Computed values

1. PtPd2Ag6 (C2/m), (100) surface, 16.9 Å film: GGA-PBEsol D(E) averaged from about 0.2 eV below to about 0.2 eV above E_F 0.324 states/eV per atom
2. CaCo4Ge4La (P4/mmm), (101) surface, d_slab = 7.4 Å: GGA-PBEsol D(E) averaged from about 0.2 eV below to about 0.2 eV above E_F 0.662 states/eV per atom
3. AlIn8 (I4/mmm), (100) surface, d_slab = 5.1 Å: DFT-LDA D(E) averaged from about 0.2 eV below to about 0.2 eV above E_F 0.612 states/eV per atom
4. CGe2Si2 (Imm2), (100) surface, d_slab = 7.1 Å: HSE (remark: doubtful: the cells may differ in a second way, such as a distortion that only some of them made, so their differences needn't come from the stated change) D(E) averaged from about 0.2 eV below to about 0.2 eV above E_F 0.192 states/eV per atom
5. Ge2Sn (Cmcm), (001) surface, slab thickness 10.3 Å, H-passivated: GGA-PBEsol D(E) averaged from about 0.2 eV below to about 0.2 eV above E_F 0.076 states/eV per atom
6. CoFeNi (P4/mmm), (110) surface, d_slab = 5.2 Å: optPBE-vdW D(E) averaged from about 0.2 eV below to about 0.2 eV above E_F 1.265 states/eV per atom, spin polarisation near the Fermi level -76.31 %, maximum site-projected spin moment 2.930 Bohr magnetons
7. GeNb (P2_13), (001) surface, d_slab = 7.6 Å: GGA-PBEsol D(E) averaged from about 0.2 eV below to about 0.2 eV above E_F 0.608 states/eV per atom
8. CaPt2Y (P4/mmm), (110) surface, d_slab = 7.3 Å: HISS+SOC (remark: doubtful) D(E) averaged from about 0.2 eV below to about 0.2 eV above E_F 0.450 states/eV per atom
9. Cu2Te3Ti (P2_1/m), ultrathin sheet, 2L: DFT-LDA D(E) averaged from about 0.2 eV below to about 0.2 eV above E_F 0.247 states/eV per atom
10. TaRh2Ga (P4/mmm), (110) surface, 4.1 Å film: vdW-DF2 D(E) averaged from about 0.2 eV below to about 0.2 eV above E_F 0.709 states/eV per atom
11. GaLa2Ni2 (C2/c): HSEsol D(E) averaged from about 0.2 eV below to about 0.2 eV above E_F 0.530 states/eV per atom
12. MnSi2, (001)-oriented film, thickness ~15 Å, Au replacing the outermost Si atoms: DFT-LDA D(E) averaged from about 0.2 eV below to about 0.2 eV above E_F 0.683 states/eV per atom, spin polarisation near the Fermi level 4.93 %, maximum site-projected spin moment 1.634 Bohr magnetons
13. La2PTe (R3m): r²SCAN D(E) averaged from about 0.2 eV below to about 0.2 eV above E_F 0.626 states/eV per atom, Fermi velocity averaged over the Fermi surface 3.149 10⁵ m/s
14. AuZn2Zr (Fm-3m), (110) surface, d_slab = 4.5 Å: r²SCAN (remark: doubtful) D(E) averaged from about 0.2 eV below to about 0.2 eV above E_F 0.722 states/eV per atom
15. Au6Cu5 (Immm), (001) surface, 11.8 Å film: HSEsol D(E) averaged from about 0.2 eV below to about 0.2 eV above E_F 0.228 states/eV per atom
16. YScCu2Ga2 (P-3m1), (11-20) surface, 8.5 Å film: HSE D(E) averaged from about 0.2 eV below to about 0.2 eV above E_F 0.394 states/eV per atom
17. CuHf4Zn3 (P4/mmm), (110) surface, d_slab = 6.8 Å: r²SCAN (remark: doubtful) D(E) averaged from about 0.2 eV below to about 0.2 eV above E_F 0.973 states/eV per atom
18. Au4Cu3 (I4/mmm): r²SCAN D(E) averaged from about 0.2 eV below to about 0.2 eV above E_F 0.280 states/eV per atom
19. Ga3V5 (I-4m2), (100) surface, d_slab = 9.1 Å: HSE D(E) averaged from about 0.2 eV below to about 0.2 eV above E_F 0.493 states/eV per atom
20. Ni2SiZr (P6_3/mmc), (10-10) surface, d_slab = 10.2 Å: BEEF-vdW D(E) averaged from about 0.2 eV below to about 0.2 eV above E_F 0.812 states/eV per atom
21. RhZnSb (F-43m), (110) surface, 17.1 Å film: MVS D(E) averaged from about 0.2 eV below to about 0.2 eV above E_F 0.512 states/eV per atom
22. Cr6Ta7, (10-11)-oriented film, thickness ~8 Å, W replacing the outermost Cr atoms: GGA-PBEsol D(E) averaged from about 0.2 eV below to about 0.2 eV above E_F 1.130 states/eV per atom
23. Ti7Rh (Immm), (100) surface, 6.1 Å film: vdW-DF2 D(E) averaged from about 0.2 eV below to about 0.2 eV above E_F 1.741 states/eV per atom
24. Al4GaY5 (P4/mmm), (110) surface, d_slab = 5.0 Å: GGA-PBEsol D(E) averaged from about 0.2 eV below to about 0.2 eV above E_F 0.765 states/eV per atom